## tetragonal CdPb₂SeTe₂ (I4̄m2)
PBEsol+SOC results
remark: without LO-TO splitting
highest-frequency Γ mode without LO–TO splitting: 139 1/cm